Calculated properties

short-circuited Pd(111)/Hf0.5Zr0.5O2(001)/Pd(111) capacitor with a polar Pca2_1 film, t_FE = 8 cation layers, ordered cations, fcc-Pd strained to the FE lattice, abrupt monodomain model, P vs. cubic fluorite, layer 1 at the interface P points away from / r2SCAN+rVV10 (remark: not checked against measurements; the electrode is strained by up to 5.4%) / LDOS at E_F (cation plane 7) 0.0078 per eV per cation / LDOS at E_F (cation plane 8) 0.039 per eV per cation
short-circuited Cu(111)/wurtzite Al0.67Sc0.33N(0001)/Cu(111) capacitor, film thickness: 8 cation planes, alloy order: zigzag minority-cation chains, electrodes: fcc Cu strained to the film, interfaces: abrupt, single domain, plane order: tail to head of P / r2SCAN+rVV10 (remark: not checked against measurements) / LDOS at E_F (cation plane 7) 0.0090 per eV per cation / LDOS at E_F (cation plane 8) 0.042 per eV per cation